Computed values

PBE gives Ta2NbMoP4 (space group Pm, monoclinic) a density of states within about 0.2 eV of the Fermi energy of 0.325 states/eV per atom.
PBEsol predicts that a 2D sheet of InSe has an average electron effective mass of 0.17 m_0.
PBE predicts that orthorhombic HfTiGe$_2$ (space group Cmmm, #65) (+1.5% uniaxial strain along [010]) has a unit-cell edge length a of 3.836 Å, a lattice parameter b of 4.935 Å, a c of 7.528 Å, a calculated density of 8.660 g/cm³, a mean nearest-neighbour (NN) spacing of 2.656 Å and a shortest Hf–neighbor distance in the first coordination shell of 2.751 Å.
r²SCAN+rVV10 predicts that rhombohedral GeGa$_2$S$_4$ (space group R-3m, #166) (at 8 GPa) has a density of states within about 0.2 eV of the Fermi energy of 0.147 states/eV per atom.